Compound; Symmetry; Case; Method; Result
ScAlN₂; C2/m; -1% uniaxial strain along [001]; DFT (PBE); "total energy per atom referenced to zero strain 1.117 meV atom⁻¹; uniaxial stress (+ tensile, − compressive) -3.624 GPa"
Ba2S3; I41md; +1.5% uniaxial strain along [001]; HSE06@PBE; calculated minimum direct band gap 2.555 eV
V₆CuNi; Pm3̄; -; optB88-vdW; "density of states within about 0.2 eV of the Fermi energy 1.451 states/eV per atom; G_Hill 87.99 GPa; polycrystalline Young's modulus (Hill) 229.7 GPa; single-crystal elastic constant C11 363.2 GPa; single-crystal elastic constant C12 113.3 GPa; single-crystal elastic constant C44 69.38 GPa"
Pb4S2SeTe; Pm; +2.25% biaxial strain in the (100) plane; rev-vdW-DF2; "total energy per atom referenced to zero strain 5.057 meV atom⁻¹; average in-plane stress (tensile positive) 1.189 GPa"